monoclinic Ga₆AlP₂As₅ (space group Cm), +0.5% uniaxial strain parallel to [100] / DFT-PBE / maximum distance from Al to its first-shell neighbors: 2.480 angstrom / mean ε_trans: -0.142 %
orthorhombic YAlO₃ (space group Imma), (001) in-plane biaxial strain of -2% / DFT-PBEsol / maximum distance from Al to its first-shell neighbors: 1.879 angstrom / strain along the (001) plane normal: 1.126 %
orthorhombic InAl₂As₃ (space group C222), -1.6% uniaxial strain parallel to [010] / DFT-PBEsol / maximum distance from Al to its first-shell neighbors: 2.480 angstrom / mean ε_trans: 0.563 %
orthorhombic Sc₄AlN₅ (space group Immm) / DFT-r2SCAN / maximum distance from Al to its first-shell neighbors: 2.230 angstrom
alumotantite (AlTaO₄) / DFT-PBE / maximum distance from Al to its first-shell neighbors: 1.937 angstrom
In2GaAlSb4 (space group Fmm2), +0.75% biaxial strain in the (001) plane / DFT-PBE / maximum distance from Al to its first-shell neighbors: 2.730 angstrom / strain along the (001) plane normal: -0.779 %
monoclinic GaAl₃AsSb₃ (space group Cm), (100) in-plane biaxial strain of -2% / DFT-PBEsol / maximum distance from Al to its first-shell neighbors: 2.668 angstrom / strain along the (100) plane normal: 1.124 %
monoclinic Ga₂Al₃P₃As₂ (space group Cm), (100) in-plane biaxial strain of -1.5% / DFT-PBE / maximum distance from Al to its first-shell neighbors: 2.459 angstrom / strain along the (100) plane normal: 0.948 %
Al3B5N4P4 (space group Cm), -1.5% uniaxial strain along [100] / PBE+D3(BJ) / maximum distance from Al to its first-shell neighbors: 2.390 angstrom / mean ε_trans: 0.255 %
orthorhombic CoNiAl₂ (space group Cmcm) / DFT-PBE / maximum distance from Al to its first-shell neighbors: 2.899 angstrom
monoclinic Ga₃AlO₆ (space group Cm), +2% uniaxial strain parallel to [010] / DFT-PBEsol / maximum distance from Al to its first-shell neighbors: 2.047 angstrom / mean ε_trans: -0.502 %
Ca3Al2N4 (space group C2/c), -1% uniaxial strain along [001] / DFT-PBE / maximum distance from Al to its first-shell neighbors: 1.984 angstrom / mean ε_trans: 0.254 %
CeCu3GaAl (space group P2/m), +1.2% biaxial strain in the (010) plane / DFT (LDA) / maximum distance from Al to its first-shell neighbors: 2.632 angstrom / strain along the (010) plane normal: -0.850 %
orthorhombic Ga₂AlB₃N₆ (space group Amm2), at p = 6 GPa / PBE+D3(BJ) / maximum distance from Al to its first-shell neighbors: 1.712 angstrom / volume change: -11.80 %
orthorhombic YInAl₂N₄ (space group Pmmm), at p = 2.5 GPa / DFT-PBEsol / maximum distance from Al to its first-shell neighbors: 2.254 angstrom / volume change: -1.215 %
orthorhombic Ga₃AlP₂As₂ (space group Amm2) / DFT-PBE / maximum distance from Al to its first-shell neighbors: 2.460 angstrom